| Compound | Symmetry | System | Theory | Remark | Result |
|---|---|---|---|---|---|
| amorphous In-Ga-Zn-O (In:Ga:Zn = 3:1:2) | - | O atom (bonded to 2 In and 2 Zn; 2.85 Å from the defect) at interstitial H (charge -1; as H on metal; nearest metals Ga at 1.6 Å, Zn at 2.1 Å, In at 3.1 Å, Zn at 3.2 Å and In at 3.3 Å) | LAK on r2SCAN geometries | such values missed their lab check; a learned potential made the glass; usually not the lowest form at this charge; includes a lasting rearrangement of the glass | quadrupole coupling C_Q of ¹⁷O -2.04 MHz |
| amorphous In-Ga-Zn-O (In:Ga:Zn = 10:1:1) | - | Ga atom (bonded to 4 O; 3.12 Å from the defect) at an O vacancy holding two H (charge 0; as two H on metals; the missing O was bonded to 3 In; nearest metals In at 1.7 Å, In at 2.3 Å, In at 2.3 Å, In at 3.1 Å and In at 3.6 Å) | LAK on r2SCAN geometries | such values missed their lab check; a learned potential made the glass; the sign means little, as η is near 1 | quadrupole coupling C_Q of ⁷¹Ga -14.3 MHz |
| Ce-doped β-Ga₂O₃ (C2/m, 4.17% of Ga sites substituted, 1.6×10²¹ cm⁻³) | - | periodic array of neutral dopants, site beside 6 O, at the undoped r2SCAN lattice, site symmetry m, no spin-orbit coupling | LAK on r2SCAN geometries | not checked against measurements; dopant states pin the Fermi level, so the carrier count is an estimate | Fermi level above the conduction band edge (undoped host with as many electrons in rigid bands) 0.364 eV; density of states at the Fermi level (undoped host with as many electrons in rigid bands) 7.2e+20 per eV per cm³ |
| amorphous In-Zn oxide (In:Zn = 1:3) | - | O atom (bonded to 2 In and 1 Zn; 3.27 Å from the defect) at interstitial H (charge -1; as a hydroxyl; nearest metals Zn at 2.2 Å, In at 2.4 Å, Zn at 2.5 Å, In at 2.6 Å and Zn at 2.6 Å) | HSE06 on r2SCAN geometries | such values missed their lab check; a learned potential made the glass; it may ionize in a larger cell; metals trap two of the electrons, and in HSE06 such forms are almost never as stable as charge +1; includes a lasting rearrangement of the glass | quadrupole coupling C_Q of ¹⁷O 5.47 MHz |
| a-Si₃N₄ slab terminated by NH₂ (4.3 nm⁻²) and NH (4.3 nm⁻²) | - | reaction [C7H5O2]* + Ru(EtCp)2 → EtCp* + [C7H5O2]Ru(EtCp) (Ru(EtCp)2 = bis(ethylcyclopentadienyl)ruthenium) at a full inhibitor layer of benzoic acid (bound by PhCOOH + NH2* → C7H5O2* + NH3; 4.3 per nm²), 1.16 nm² cell | HSE06-D3(BJ)//r2SCAN+rVV10 | not checked against measurements; from a constrained structure, not a true saddle; its edge-sharing tetrahedra may be unusually reactive; one patch of a glass that a learned potential made; the slab has a lower form | transition-state energy (relative to the separated reactants) 10.33 eV; activation barrier (from the adsorbed state) 11.08 eV |
| single Mg impurity on a subsurface Co site 4.0 Å deep in ferromagnetic Co(0001) | - | - | BEEF-vdW on rescaled rev-vdW-DF2 geometries | the same calculation in rev-vdW-DF2 missed its lab check on pure metals | substitution energy (Mg taken from solid Mg, Co returned to ferromagnetic solid Co) 0.72 eV |
| gaseous MoClBr4⁻ | - | triplet, anion of: tetrabromochloromolybdenum | B2GP-PLYP-D3(BJ)//ωB97X-D3(BJ) | the singlet is spin-contaminated, so the true gap is probably about twice this | electronic energy of the singlet relative to the triplet 0.36 eV |
| CH₂N(ads) → CH₂(ads) + N(ads) on the Ni(111) surface | - | - | r2SCAN+rVV10//rev-vdW-DF2 | not checked against measurements | reaction energy (each species adsorbed separately) 0.47 eV |
| ScBe5 | P6/mmm | r2SCAN structure | r2SCAN + Boltzmann transport with a constant relaxation time | this method missed its lab check on Hall coefficients for a constant mean free path | ordinary weak-field Hall coefficient at 295 K (negative if electron-like) (field along a) 2.04 ×10⁻¹⁰ m³/C; ordinary weak-field Hall coefficient at 295 K (negative if electron-like) (field along c) 0.924 ×10⁻¹⁰ m³/C; ordinary weak-field Hall coefficient at 295 K (negative if electron-like) (averaged over directions) 1.67 ×10⁻¹⁰ m³/C |
| iridium | Fm3̄m, cubic | off-center N_Ir | RPBE + defect scattering theory | may not be converged with the cell's size | residual resistivity in the dilute limit 4.80 μΩ cm per at.% |
| unsupported (112̄0) nanosheet of 10 cation layers taken from the wurtzite polymorph of ZnO (P6_3mc) | - | with 1 × (O added as a peroxide) on each face per 29 Å² cell | r2SCAN+rVV10 | not checked against measurements | surface energy (mean of both faces, relative to the crystal and free O2 at 0 K) 1.83 J/m²; energy relative to the bulk wurtzite (P63mc) phase and free O2 at 0 K 332.7 meV per cation; energy change from the bare film (per O added as a peroxide, taking up O2, negative if favorable) 0.876 eV; magnitude of the difference between its faces' vacuum levels 0.00 eV; change in ionisation energy from the bare film (from the bulk band edge, mean of both faces) 0.43 eV |
| ferroelectric orthorhombic (Pca2_1) ZrO₂(001) sandwiched between RuAl(110) electrodes under short-circuit conditions | - | 8 cation planes thick, CsCl-type RuAl strained to fit the film, abrupt single-domain model, polarization counted from cubic fluorite | TASK on r2SCAN+rVV10 geometries | the same calculation in r2SCAN+rVV10 missed its lab check; includes any change in the interface's bonding | change in the electron barrier on polarization switching (pointing away from the electrode minus toward it) -0.20 eV |
| decomposition of adsorbed Co(CO)₂(NO) to adsorbed Co(CO)₂ and adsorbed NO on Al/Co-terminated CoAl(110) | - | - | RPBE//rev-vdW-DF2 | this method puts whole depositions too far uphill | reaction energy (each species adsorbed separately) 0.07 eV |
| bare (110) face of RuAl | - | F atom (bonded to W, and to Al of the surface; F-W 2.05 Å, F-surface Al 1.89 Å; one of 2 alike) of intact adsorbed WF6, coverage 1.00 per nm² | r2SCAN+rVV10 | partly dissociated, with a bond stretched by over 18%; at best metastable, as a reacted form is lower | height above the adsorbate-free surface's top heavy atom 2.0 Å |
| zincblende boron arsenide | - | hafnium atom occupying a boron lattice site, charge +1, Hf relaxed off the site, no free-carrier scattering, 1e20 defects/cm³, 300 K, relaxation-time approximation | HSE06 (partly with r2SCAN force constants) + T-matrix and Boltzmann transport | the same calculation in r2SCAN missed its lab check on dopants that give free carriers; from a small supercell, whose images affect the defect strongly | phonon frequency (below which 50% of the heat is carried) 1.5 THz; phonon mean free path (below which 50% of the heat is carried) 710 nm |
| substitutional nitrogen impurity (N_O) in amorphous In-Ga-Zn-O of composition In:Ga:Zn = 4:1:1 | - | at an O site originally bonded to Ga at 1.98 Å, In at 2.11 Å, In at 2.23 Å, In at 2.43 Å | DD-PBE0 | a learned potential made the glass; not checked against measurements, and a related check on crystals missed; a single hole may be bound too weakly; one site in one model | effective correlation energy U -0.13 eV |